{"formula": "Sn4Ge3Si3", "sg": "Cm", "case": "Pb substituting for Ge (site 1 of 3), 1 in 9", "xc": "r2SCAN", "remark": "doubtful: it includes the strain energy of another functional's geometry", "energy of substitution [eV]": 0.20}
{"formula": "MgVO2", "sg": "I4_1/amd, no. 141", "case": "titanium dopant on a vanadium site, site fraction 1/8", "xc": "PBEsol", "remark": "doubtful: the moment doesn't fit the electron count, so bands are partly filled on this k-mesh", "theoretical energy separation between the highest filled and lowest empty states [eV]": 0.000}
{"formula": "AgGeSiP3 (010)", "sg": "Cm, no. 8", "case": "5.6 Å thick film", "xc": "r2SCAN", "average distance from each atom to its closest neighbor [Å]": 2.289, "film thickness measured between the outermost atomic centers [Å]": 4.686, "shortest interatomic distance d_min [Å]": 2.203}
{"formula": "AuBiO2", "case": "(001) film, about 12 Å thick (on the ordered crystal's own axes), with Y for the outermost Bi", "xc": "PBEsol", "average distance from each atom to its closest neighbor [Å]": 2.048, "geometric thickness (center to center of the outermost atoms) [Å]": 9.679, "substituent–host nearest-neighbor distance in the film [Å]": 2.104}